Calculated properties

Calculations on an ordered monolayer of the carboxylic acid C5H10O2 (R-COOH → RCOO* + ½ H2, R = butyl) on adsorbate-free Cu(100) surface (4.51 molecules/nm², 2 per cell) with optB88-vdW on rev-vdW-DF2 geometries (remark: this kind of calculation missed its lab check; such changes were mostly too negative; noisy by about 0.05 eV) yield a ΔWF upon coating of -0.95 eV.
With optB88-vdW on rev-vdW-DF2 geometries, we obtain for an ordered monolayer of the phosphonic acid C2H7O3P (R-PO(OH)2 → RPO3H* + H*, R = ethyl, H* on a surface anion) on bare monoclinic HfO2(001) (2.53 molecules per nm², 2 per cell) (remark: this kind of calculation missed its lab check; such changes were mostly too negative; protons moved, so the layer isn't quite the equation's product; includes a rearrangement of the surface) a work function shift ΔΦ on coating (vacuum-level step, excluding band bending) of -2.21 eV.